Simulation summary

When a neutral Te-on-Sb antisite (site 2 of 5) in ScSb5Se3Te6 in P1 (30-atom cell, from the pure elements) is calculated with rVV10, the formation energy is 0.94 eV. We ran rev-vdW-DF2 on a neutral vacant aluminum site (VAl) (next to 1 As and 3 Sb) in rhombohedral AlGa3As3Sb in R3m, no. 160 (48-atom supercell, elemental reference states) (remark: doubtful: it includes the strain energy of another functional's geometry) and found that its formation energy is 1.19 eV. When a neutral Sr-on-Ba antisite in Ba2SrB2O6 in C2/m (33-atom cell, from the pure elements) is calculated with r2SCAN+rVV10, the formation energy is 0.18 eV. When a neutral vacant chlorine site (VCl) in orthorhombic InCaClBr2 in Cmcm, no. 63 (30-atom supercell, elemental reference states) is calculated with PET-OMat-S (machine-learned potential) (remark: doubtful: it includes the strain energy of another functional's geometry), the formation energy is 3.87 eV. We ran r2SCAN+SOC on neutral antisite iridium on the zirconium sublattice (IrZr) in tetragonal Ir6TaZr in P4/mmm, no. 123 (32-atom supercell, elemental reference states) (remark: doubtful: it includes the strain energy of another functional's geometry) and found that its formation energy is 4.20 eV. When a neutral vacant yttrium site (VY) in orthorhombic TaYN2O in Pmc2_1, no. 26 (40-atom supercell, elemental reference states) is calculated with DFT-r2SCAN, the formation energy is 10.03 eV. We ran vdW-DF-C09 on neutral antisite magnesium on the lead sublattice (MgPb) (next to 2 S and 4 Se) in monoclinic PbMgSSe in P2/m, no. 10 (32-atom supercell, elemental reference states) (remark: doubtful: it includes the strain energy of another functional's geometry) and found that its formation energy is -1.43 eV. When a neutral vacant nitrogen site (VN) (site 1 of 2) in rhombohedral CuK3C4N4 in R3c, no. 161 (24-atom supercell, elemental reference states) is calculated with r2SCAN+rVV10, the formation energy is 5.67 eV. We ran DFT-r2SCAN on a neutral Mg vacancy in Mg2WRh3 in P4/mmm (24-atom cell, from the pure elements) and found that its formation energy is 2.76 eV. We ran DFT-r2SCAN on a neutral Ba interstitial in BaOsCoO6 in P312 (27-atom cell, from the pure elements) (remark: doubtful) and found that its formation energy is -2.31 eV. We ran DFT-r2SCAN on a neutral Ta vacancy (site 1 of 2) in Ta3WTi2C6 in P-1 (24-atom cell, from the pure elements) and found that its formation energy is 5.04 eV. When a neutral vacant zinc site (VZn) in trigonal ZnAuLaAs2 in P3m1, no. 156 (45-atom supercell, elemental reference states) is calculated with DFT-r2SCAN, the formation energy is 0.78 eV. When a neutral vacant hafnium site (VHf) (next to 3 Co, 1 Ni and 6 Si) in trigonal NiCo2Hf3Si3 in P3m1, no. 156 (36-atom supercell, elemental reference states) is calculated with DFT-r2SCAN (remark: doubtful), the formation energy is 2.50 eV. When a neutral vacant oxygen site (VO) (site 4 of 4) in monoclinic Sn2TaBa3O9 in P2/m, no. 10 (30-atom supercell, elemental reference states) is calculated with DFT (LDA) (remark: doubtful: it includes the strain energy of another functional's geometry), the formation energy is 3.52 eV. We ran DFT-r2SCAN on neutral antisite antimony on the gallium sublattice (SbGa) (next to 2 As and 2 Sb) in tetragonal Ga4AsSb3 in P-4m2, no. 115 (32-atom supercell, elemental reference states) and found that its formation energy is 2.08 eV. We ran DFT (LDA) on a neutral vacant mercury site (VHg) (site 1 of 3) in monoclinic Zn2Hg3CdS6 in Cm, no. 8 (36-atom supercell, elemental reference states) and found that its formation energy is 2.55 eV. We ran DFT-HSE06 on neutral nitrogen in an interstitial position (N_i) in rhombohedral MoV3Ta2 in R-3m, no. 166 (24-atom supercell, elemental reference states) (remark: doubtful: it includes the strain energy of another functional's geometry) and found that its formation energy is -0.71 eV. When neutral antisite magnesium on the scandium sublattice (MgSc) in cubic InSc2Mg in Fm-3m, no. 225 (32-atom supercell, elemental reference states) is calculated with PET-MAD-S 1.6 (machine-learned potential), the formation energy is 0.49 eV. We ran HSE06+D3(BJ) on a neutral Se vacancy (site 2 of 4) in InGa7Se4S4 in Pm (32-atom cell, from the pure elements) (remark: doubtful: it includes the strain energy of another functional's geometry) and found that its formation energy is 3.41 eV. When a neutral vacant silver site (VAg) in cubic AgS2 in Pa-3, no. 205 (S-rich limit, 24-atom supercell) is calculated with r2SCAN+D4, the formation energy is 0.53 eV. When a neutral vacant sulfur site (VS) (site 4 of 4) in monoclinic LaKGeS4 in P2_1, no. 4 (28-atom supercell, elemental reference states) is calculated with PET-OMat-S (machine-learned potential), the formation energy is 1.69 eV. We ran r2SCAN+rVV10 on a neutral vacant gold site (VAu) in tetragonal CuAuNi2 in I-4m2, no. 119 (32-atom supercell, elemental reference states) (remark: doubtful: it includes the strain energy of another functional's geometry) and found that its formation energy is 1.90 eV. We ran DFT-HSE06 on neutral lithium in an interstitial position (Li_i) in orthorhombic ZnK2O2 in Ibam, no. 72 (30-atom supercell, elemental reference states) (remark: doubtful: it includes the strain energy of another functional's geometry) and found that its formation energy is 1.77 eV. When a neutral vacant oxygen site (VO) (next to 3 Sc and 1 Zn) in cubic ZnCdSc4O8 in F-43m, no. 216 (28-atom supercell, elemental reference states) is calculated with rSCAN (remark: doubtful: it includes the strain energy of another functional's geometry), the formation energy is 6.16 eV.